{"formula": "Ga3AlP4 (gallium aluminum phosphide)", "sg": "P-43m", "case": "Cu dopant on a Ga site (CuGa), an ordered alloy, in the growth that favours it most, with chemical potentials relative to the elements of -0.08 eV for Cu and -0.84 eV for Ga", "xc": "r2SCAN with HSE06 band edges", "remark": "the defect may not keep this charge in a larger cell; not checked against measurements", "formation energy with Fermi level at valence band top (charge +1) [eV]": 2.01}